At the DFT-HSE06 level, trigonal Cs<sub>2</sub>MgFeH<sub>6</sub> (cesium magnesium iron hydride) [P-3m1] shows a V/N of 16.5 Å³ per atom.
According to DFT-r2SCAN, Sn incorporated on the Ag sublattice (Sn<sub>Ag</sub>) (3-fold site) in cubic Ag<sub>4</sub>TeO<sub>4</sub>S [P2<sub>1</sub>3] (sublattice concentration 1/16) has an a of 8.862 Å, an average nearest-neighbor distance at the 3-coordinate dopant site of 2.174 Å and a relative change in mean atomic volume of 4.208 %.
According to DFT-HSE06, a (001) slab of orthorhombic NaCuF<sub>3</sub> (sodium copper fluoride) [Pnma] (film 10.7 angstroms in thickness) (remark: doubtful: the cells may differ in a second way, such as a distortion that only some of them made, so their differences needn't come from the stated change) has a surface energy per unit area of 0.33 J/m^2.
According to r2SCAN+D3(BJ), the (001) surface of HfMoGe [Pnma] (8.3 Å film) has an electron work function of 4.36 eV.
According to PBEsol+DMFT, rhombohedral TiSn<sub>3</sub>S<sub>7</sub>Se [R3m] has a maximum PM-phase persistent d-shell moment of 0.012 Bohr magnetons and a largest unscreened (instantaneous) d-shell local moment of 1.389 Bohr magnetons.
According to PET-OMat-S (machine-learned potential), monoclinic Ta<sub>2</sub>W<sub>3</sub>Si<sub>10</sub> (tantalum tungsten silicide) [C2/m] has an E<sub>form</sub> of -0.36 eV per atom.
According to DFT-PBEsol, a neutral Si vacancy (site 2 of 3) in SrLaSi3 [Cmcm] (30-atom cell, from the pure elements) has an E<sub>f</sub> of 0.27 eV.
According to DFT-r2SCAN, a neutral B interstitial in Mg2Th [Fd-3m] (24-atom cell) has a maximum change in position of a host atom of 0.469 Å.
According to DFT-PBEsol, Ta4Au [Fmmm] has a lowest optical phonon frequency at Γ (imaginary shown as negative) of 30.49 cm⁻¹.
At the DFT-r2SCAN level, a (100) slab of tetragonal CrP (chromium phosphide) [I4<sub>1</sub>md] (film 7.5 angstroms in thickness) (remark: doubtful: it includes the strain energy of another functional's geometry) shows a surface energy per unit area of 1.97 J/m^2.
At the r2SCAN+rVV10 level, Lu incorporated on the W sublattice (Lu<sub>W</sub>) in 2H-WSe<sub>2</sub> (sublattice concentration 1/8) (remark: doubtful: the moment doesn't fit the electron count, so bands are partly filled on this k-mesh) shows a calculated E<sub>gap</sub> (HOMO-LUMO) of 0.000 eV.
According to PBEsol+SOC, the (110) surface of PuRu [Pm-3m] (4.7 Å film) (remark: doubtful) has a surface energy per unit area of 1.38 J/m^2.
According to AM05, the (10-10) surface of Sr2Ag3In6 [P-62m] (21.9 Å film) (remark: doubtful: it includes the strain energy of another functional's geometry) has a surface energy per unit area of 0.73 J/m^2.
At the DFT-HSE06 level, a neutral Cs vacancy in Cs2PdTeO6 [P-3m1] (30-atom cell) shows a calculated max. energy gap near E<sub>F</sub> of 3.231 eV, a calculated E<sub>gap</sub> (HOMO-LUMO) of 0.000 eV, a total magnetization of the cell of 1 Bohr magnetons and a maximum local spin moment of 0.091 Bohr magnetons.
At the DFT-PBEsol level, the neutral U vacancy (V<sub>U</sub>) in cubic UPdCu<sub>4</sub> intermetallic [F-43m] (24 atoms/cell) shows an average outward relaxation of the first-neighbor shell around the defect of -0.020 Å and a maximum change in position of a host atom of 0.125 Å.
According to DFT-HSE06, cotunnite HfO<sub>2</sub> [Pnma] has a calculated max. energy gap near E<sub>F</sub> of 4.857 eV and a calculated E<sub>gap</sub> (HOMO-LUMO) of 4.857 eV. Measurements on HfO2 (monoclinic, P21/c) find a band gap of 5.8 eV.
According to DFT-r2SCAN, Ni incorporated on the Cr sublattice (Ni<sub>Cr</sub>) in cubic CuCr<sub>2</sub>O<sub>4</sub> (x_Ni = 25%) (remark: doubtful) has an a of 8.254 Å, an average nearest-neighbor distance at the 6-coordinate dopant site of 1.998 Å and a relative change in mean atomic volume of -1.527 %.
At the DFT-r2SCAN level, a (100) slab of tetragonal NaAlSi (sodium aluminum silicide) [P4/nmm] (film 12.3 angstroms in thickness) shows an electron affinity χ of 3.29 eV.
According to SCAN+rVV10, O substituting for N in Ca2BeN2 [I4/mmm] (1 in 10) has a substitution energy of -2.44 eV.
According to DFT-HSE06, the (110) surface of MoPt2Cu [P4/mmm] (5.8 Å film) has a DOS within ~0.2 eV of E<sub>F</sub> of 0.426 states/eV per atom.
At the PBEsol+DMFT level, Li incorporated on the Co sublattice (Li<sub>Co</sub>) in cubic TiCo intermetallic [Pm-3m] (sublattice concentration 1/16) shows a maximum PM-phase persistent d-shell moment of 0.458 Bohr magnetons and a largest unscreened (instantaneous) d-shell local moment of 1.635 Bohr magnetons.
According to r2SCAN+D3(BJ)-ATM, a neutral Zn vacancy in MgCdZn2O4 [Pmm2] (32-atom cell) has a total magnetization of the cell of 2 Bohr magnetons and a maximum local spin moment of 0.285 Bohr magnetons.
At the DFT-r2SCAN level, Ni substituting for Pt in BaPtCu [P-6m2] (1 in 8) shows a DOS within ~0.4 eV of E<sub>F</sub> of 0.433 states/eV per atom.
According to DFT-HSE06, Ag substituting for Ti (14-fold site) in Ti [P6/mmm] (1 in 36) (remark: doubtful: the average over energy may be far from the value at the Fermi level itself, and can even change the other way) has a DOS within ~0.4 eV of E<sub>F</sub> of 0.662 states/eV per atom.
At the WC level, a (110) slab of cubic MnRhTe (manganese rhodium telluride) [F-43m] (film 6.4 angstroms in thickness) shows a calculated bandgap of 0.00 eV.
At the DFT-PBEsol level, Pt incorporated on the Cu sublattice (Pt<sub>Cu</sub>) (next to 2 Ag and 10 Cu) in orthorhombic NiAg<sub>2</sub>Cu<sub>5</sub> intermetallic [Pmmm] (sublattice concentration 1/20) shows a substitution energy of -0.73 eV.
According to DFT-r2SCAN, orthorhombic Ti<sub>3</sub>Ru<sub>4</sub>Al intermetallic [Pmmm] has a DOS within ~0.4 eV of E<sub>F</sub> of 0.383 states/eV per atom.
At the HSE06+D3(BJ) level, trigonal ordered In<sub>0.375</sub>Ga<sub>0.625</sub>Se<sub>0.625</sub>S<sub>0.375</sub> [P3m1] shows a calculated max. energy gap near E<sub>F</sub> of 1.670 eV and a calculated E<sub>gap</sub> (HOMO-LUMO) of 1.670 eV.
At the DFT-PBEsol level, In incorporated on the Nb sublattice (In<sub>Nb</sub>) in M-GdNbO<sub>4</sub> (sublattice concentration 1/4) shows an a of 7.178 Å, a lattice parameter b of 11.00 Å, a c lattice constant of 5.186 Å, an average nearest-neighbor distance at the 4-coordinate dopant site of 2.077 Å and a relative change in mean atomic volume of 1.318 %.
At the DFT-PBEsol level, rhombohedral Mg<sub>2</sub>LaCo<sub>9</sub> intermetallic [R-3m] shows an E<sub>form</sub> of 0.01 eV per atom.
According to DFT-PBEsol, a (100)-oriented film of Au<sub>2</sub>InSn intermetallic (t<sub>film</sub> ≈ 8 Å, surface ∥ parent {11-20}_hex, Sb replacing the outermost In) has an average distance from each atom to its closest neighbor of 2.792 Å, a thickness t measured between outermost atomic centres of 6.797 Å and a shortest interatomic distance between a substituted site and the remainder of the film of 2.792 Å.
At the DFT-PBEsol level, the (11-20) surface of SrCaRhGa [R3m] (6.4 Å film) shows a surface energy per unit area of 0.83 J/m^2.